Simulation summary

[SOGGA] GeC [Imm2], on the lattice of SiC: electronic density of states near the Fermi level (within about 0.2 eV) = 0.164 states/eV per atom
[PBEsol] tetragonal CsKH2I4 [I422]: mean atomic volume = 37.7 Å³ per atom